Q: What does r2SCAN give for Ga diffusion along the Rh(111)/Ti-terminated TiN(111) coincidence interface (16:13 coincidence cell, rotation angle 13.9°, TiN strained by -0.4% and -0.4%) (remark: this method missed its lab check; an idealized interface; metastable, as the host can rebuild around the defect)?
A: The E_segr vs the solute in its ground-state site in bulk Rh (<0 = bound) is -0.08 eV.